Computed values

r2SCAN+U gives VSc2MnO6 in P1, #1 (remark: without LO-TO splitting) a highest phonon wavenumber at q = 0 (without LO–TO splitting) of 657 cm^-1.
r2SCAN meta-GGA gives lithium dihydrogen phosphate (LiH2PO4) in Pna2_1, #33 an average second-order on-site IFC of Li atoms of 76 N/m, an average second-order on-site IFC of H atoms of 210 N/m, an average second-order on-site IFC of P atoms of 1071 N/m and an average second-order on-site IFC of O atoms of 422 N/m.
HSE06 + spin-orbit coupling predicts that electrons in Au2SeS in Cm has a thermoelectric power (TEP) at 900 K with doping of 1e+18 per cubic centimetre of -205 uV/K, a thermoelectric power (TEP) at 900 K with doping of 1e+19 per cubic centimetre of -347 uV/K, a thermoelectric power (TEP) at 900 K with doping of 1e+20 per cubic centimetre of -202 uV/K and a thermoelectric power (TEP) at 900 K with doping of 1e+21 per cubic centimetre of -65 uV/K.
HSE06 + spin-orbit coupling gives n-type carriers in Zn2Sr2O2TeS in P3m1, #156 a thermoelectric power (TEP) at 600 K with doping of 1e+18 per cubic centimetre of -440 uV/K, a thermoelectric power (TEP) at 600 K with doping of 1e+19 per cubic centimetre of -249 uV/K and a thermoelectric power (TEP) at 600 K with doping of 1e+20 per cubic centimetre of -91 uV/K.
r2SCAN+rVV10 gives Zn2SrSb2 in P-3m1, #164 an arithmetic mean of the phonon frequencies of 114 cm^-1, a ΘD from the first moment of the phonon DOS of 219 K, a width of the widest forbidden frequency range between phonon bands of 0 cm^-1, a zero-point energy correction of 21.3 meV atom⁻¹ and a constant-volume specific heat capacity at 298 K of 0.262 J g⁻¹ K⁻¹.
r2SCAN+rVV10 gives ScSbS3 in P2_1/m, #11 a volume per atom of 23.2 A^3/atom.
r2SCAN meta-GGA predicts that ScCuS2 in P3m1, #156 has a slope of ω(P) for the highest-energy phonon of 6.1 cm-1/GPa, a Grüneisen constant of the highest-frequency vibration of 1.51, a lowest mode Grüneisen constant from 50 cm-1 upwards of 1.26 and a volumetric elastic modulus of 91 GPa.
r2SCAN+rVV10 gives MnCsAs in P4/nmm, #129 (temp. 300 K) a lattice thermal conductivity along the a axis of 3.8 W/(m K), a κL along b of 3.8 W/(m K) and a κL,c of 1.3 W/(m K).
r2SCAN + spin-orbit coupling predicts that SnMgAg2Te4 in I-42m, #121 (remark: The undoped crystal's own electrons and holes change the coefficient by 10 μV/K or more up to 10¹⁹ per cm³ at 600 K and up to 10¹⁹ at 900 K, and the second set's often at heavier doping and lower temperature too. Those values, of which some even have their sign reversed, hang on the gap, and on giving electrons and holes the same relaxation time. r2SCAN usually makes a gap too narrow. HSE06 gives these bands a gap of 0.64 eV) has an undoped electrical conductivity over relaxation time along the a axis at 300 K of 0.0062 ×10¹⁸ per Ω m s, an undoped electrical conductivity over relaxation time along the a axis at 600 K of 0.20 ×10¹⁸ per Ω m s, an undoped electrical conductivity over relaxation time along the a axis at 900 K of 0.94 ×10¹⁸ per Ω m s, an intrinsic c-axis conductivity per unit relaxation time (σc/τ) at T = 300 K of 0.0052 ×10¹⁸ per Ω m s, an intrinsic c-axis conductivity per unit relaxation time (σc/τ) at T = 600 K of 0.16 ×10¹⁸ per Ω m s and an intrinsic c-axis conductivity per unit relaxation time (σc/τ) at T = 900 K of 0.67 ×10¹⁸ per Ω m s.
r2SCAN + spin-orbit coupling gives valence-band holes in hafnium trisulfide (HfS3) in P2_1/m, #11 a thermoelectric power (TEP) at 900 K with doping of 1e+18 per cubic centimetre of 758 uV/K, a thermoelectric power (TEP) at 900 K with doping of 1e+19 per cubic centimetre of 565 uV/K, a thermoelectric power (TEP) at 900 K with doping of 1e+20 per cubic centimetre of 368 uV/K and a thermoelectric power (TEP) at 900 K with doping of 1e+21 per cubic centimetre of 185 uV/K.
r2SCAN meta-GGA gives Sc4Rh7Ge6 in Im-3m an rms atomic displacement of scandium per Cartesian direction at 298 K of 0.091 Å, an rms atomic displacement of rhodium per Cartesian direction at 298 K of 0.063 Å and an rms atomic displacement of germanium per Cartesian direction at 298 K of 0.068 Å.
r2SCAN + spin-orbit coupling gives valence-band holes in Hf2NiS4 in Cm, #8 (remark: The undoped crystal's own electrons and holes change the coefficient by 10 μV/K or more up to 10¹⁸ per cm³ at 300 K, up to 10¹⁹ at 600 K and up to 10²⁰ at 900 K, and the second set's often at heavier doping and lower temperature too. Those values, of which some even have their sign reversed, hang on the gap, and on giving electrons and holes the same relaxation time. r2SCAN usually makes a gap too narrow. HSE06 gives these bands a gap of 0.88 eV) a thermoelectric power (TEP) at 300 K with doping of 1e+18 per cubic centimetre of 402 uV/K, a thermoelectric power (TEP) at 300 K with doping of 1e+19 per cubic centimetre of 233 uV/K, a thermoelectric power (TEP) at 300 K with doping of 1e+20 per cubic centimetre of 88 uV/K and a thermoelectric power (TEP) at 300 K with doping of 1e+21 per cubic centimetre of 49 uV/K.
HSE06 + spin-orbit coupling predicts that electrons in Ba2NF in R-3m has a (PF/τ)_max (300 K) of 11 ×10¹⁰ W/(m K² s), a (PF/τ)_max (600 K) of 30 ×10¹⁰ W/(m K² s) and a (PF/τ)_max (900 K) of 56 ×10¹⁰ W/(m K² s).
r2SCAN meta-GGA gives Pr2TiO5 in Pnma (at 600 K) an a-axis κph within one 100 nm crystallite of 1.7 W/(m K), a lattice thermal conductivity along the b axis within a single 100 nm grain of 3.2 W/(m K) and a lattice thermal conductivity κL of an individual 100 nm crystallite along the c axis of 1.6 W/(m K).
r2SCAN meta-GGA predicts that magnesium orthovanadate (Mg3V2O8) in Cmce, #64 (temp. 600 K) has a phononic part of the thermal conductivity of 4.8 W/(m K), a κL (isotopically pure) of 4.8 W/(m K), a lattice thermal conductivity at a grain size of 100 nm of 3.8 W/(m K), a lattice thermal diffusivity (D_lat) of 1.4 mm²/s, a constant-volume heat capacity of 3.40 MJ/(m³ K) and a heat-capacity-weighted anharmonic phonon linewidth as a percentage of frequency of 3.3.
r2SCAN and HSE06 predicts that europium orthotantalate (EuTaO4) in C2/c, #15 has a centre of the most intense infrared absorption band of 525 cm^-1, an absolute infrared intensity of the most intense band of 1485 km/mol, an infrared intensity sum of 6560 km/mol and an ωLO,max of 831 cm^-1.
r2SCAN+U predicts that NaCrGe2O6 in C2/c (at 600 K) has a 3rd-order/2nd-order force ratio in percent for thermal displacements with classical statistics of 22, a % of heat-carrying phonon scattering from 4ph processes of 24 and a coherences' conductivity κC as a percentage of total lattice thermal conductivity of 31.
r2SCAN+U gives Cr4FeMgO8 in Cm, #8 an rms atomic displacement of magnesium per Cartesian direction at 0 K of 0.048 Å, an rms atomic displacement of iron per Cartesian direction at 0 K of 0.044 Å, an rms atomic displacement of chromium per Cartesian direction at 0 K of 0.036 Å and an rms atomic displacement of oxygen per Cartesian direction at 0 K of 0.050 Å.
r2SCAN meta-GGA gives Sr3Mg2Cu2P4 in P-3m1 (at 600 K) a lattice thermal conductivity along the a axis of 2.3 W/(m K), a κL along b of 2.3 W/(m K) and a κL,c of 1.6 W/(m K).
HSE06 hybrid DFT gives the 3d5/2 core orbital of barium in Ruddlesden-Popper barium orthostannate in I4/mmm, #139 a core-level binding energy referenced to the VBM of 773.17 eV.
r2SCAN + spin-orbit coupling predicts that valence-band holes in rubidium tetrafluoroberyllate (Rb2BeF4) in Pnma, #62 (remark: The holes are so heavy that they may hop rather than move in bands, which the calculation assumes) has a thermoelectric power (TEP) at 600 K with doping of 1e+18 per cubic centimetre of 874 uV/K, a thermoelectric power (TEP) at 600 K with doping of 1e+19 per cubic centimetre of 676 uV/K, a thermoelectric power (TEP) at 600 K with doping of 1e+20 per cubic centimetre of 477 uV/K and a thermoelectric power (TEP) at 600 K with doping of 1e+21 per cubic centimetre of 278 uV/K.
r2SCAN+rVV10 predicts that NaHgCl3 in Pnma has a shortest Hg–Cl bond length of 2.34 Å and a shortest Na–Cl bond length of 2.71 Å.
r2SCAN + spin-orbit coupling predicts that n-type carriers in C4H14CaN2O7 in P-1, #2 has a thermoelectric power (TEP) at 600 K with doping of 1e+18 per cubic centimetre of -708 uV/K, a thermoelectric power (TEP) at 600 K with doping of 1e+19 per cubic centimetre of -510 uV/K, a thermoelectric power (TEP) at 600 K with doping of 1e+20 per cubic centimetre of -311 uV/K and a thermoelectric power (TEP) at 600 K with doping of 1e+21 per cubic centimetre of -105 uV/K.
r2SCAN + spin-orbit coupling predicts that CoMoB in Pnma, #62 (remark: The undoped crystal's own electrons and holes change the coefficient by 10 μV/K or more up to 10²¹ per cm³ at 300 K, up to 10²¹ at 600 K and up to 10²¹ at 900 K, and the second set's often at heavier doping and lower temperature too. Those values hang on the overlap, and on giving electrons and holes the same relaxation time. r2SCAN can close a real gap. HSE06 gives these bands no gap) has an intrinsic c-axis conductivity per unit relaxation time (σc/τ) at T = 300 K of 64 ×10¹⁸ per Ω m s, an intrinsic c-axis conductivity per unit relaxation time (σc/τ) at T = 600 K of 70 ×10¹⁸ per Ω m s and an intrinsic c-axis conductivity per unit relaxation time (σc/τ) at T = 900 K of 78 ×10¹⁸ per Ω m s.